formula, symmetry, system, functional, remark, result
Co3ZnGe2, No. 191, -, PBEsol+SOC, -, "density of states within about 0.2 eV of the Fermi level 0.906 states/eV per atom; largest spin moment on one atom 0.369 μB; largest orbital moment on one atom, in size 0.031 μB"
Sc4In2CN, P-3m1, -, DFT (PBEsol), -, density of states within about 0.2 eV of the Fermi level 0.542 states/eV per atom; shear modulus (Hill average) 65.04 GPa; Young's modulus (Hill average) 160.1 GPa; elastic constant C11 199.6 GPa; elastic constant C12 63.34 GPa; elastic constant C13 42.95 GPa
VAg3Te4, No. 215, -, PET-OMAD-S+D3(BJ) (machine-learned potential), -, volume 28.5 Å³/atom
Ta2Y3La2O12, No. 12, -, DFT (PBEsol), "doubtful: a missing or small moment may come from starting with too little spin, or none", density of states within about 0.4 eV of the Fermi level 0.088 states/eV per atom
YMo2B6, P6/mmm, on the lattice of YNb2B6, DFT (PBEsol), -, density of states within about 0.2 eV of the Fermi level 0.509 states/eV per atom
CsK2RbAu2P2, Pm, -, r2SCAN meta-GGA, -, density 5.047 g/cm³; mean distance to the nearest neighbour 2.911 Å; lattice constant a 6.289 Å; lattice constant b 6.424 Å; lattice constant c 6.418 Å; β of the conventional cell 107.3 °
Zn2AuMgSe4, No. 121, -, PET-OMAD-S (machine-learned potential), -, volume 23.7 Å³/atom
BeBa3N2O, No. 123, -, SCAN, doubtful, hole mass (harmonic mean over directions) 0.899 m_e